We ran HSE06 + Boltzmann transport with a constant relaxation time on L12 Cu3Au (Pm-3m) (r2SCAN structure) (remark: the same calculation in r2SCAN missed its lab check on Hall coefficients for a constant mean free path; the mean Hall coefficient's sign depends on the scattering that is assumed) and found that its ordinary weak-field Hall coefficient at 295 K (negative if electron-like) is 0.467 ×10⁻¹⁰ m³/C.
When the gas-phase dissociation SiF(NMe2)3 → Si(NMe2)3 + F is calculated with r2SCAN-D4//ωB97X-D3(BJ) (remark: not checked against measurements), the bond dissociation energy at 0 K is 6.82 eV.